When tetragonal Zr3GeO8 (001) on top of tetragonal CsAuCl3 (001) is calculated with r2SCAN+rVV10, the work of separation is 0.29 J/m², the shortest distance across is 2.94 Å and the interface dipole is 1.42 eV.
When orthorhombic In4Te3 (100) on top of orthorhombic GeSe (100) is calculated with r2SCAN+rVV10, the work of separation is 0.50 J/m², the shortest distance across is 2.77 Å and the interface dipole is 0.42 eV.